formula	case	theory	remark	thermodynamic transition level (+1/-1) below EC (most favorable site per charge state, only hydride configurations at q = -1) [eV]	+1/-1 transition level depth below the conduction band edge, from the global-minimum site of each charge state [eV]
amorphous InGaZnO4 containing an H_i defect	simulation cell of 168 atoms, sample ID 3	HISS	a learned potential made the glass; not checked against measurements	-0.62	-0.23